With r2SCAN+rVV10, we obtain for TlAg2AlTe4 (space group I-4) a B_0 of 45 GPa.

Calculations on Ca2Sn3O8 (space group R-3m) with r2SCAN+rVV10 yield a formation energy of -2.39 eV/atom.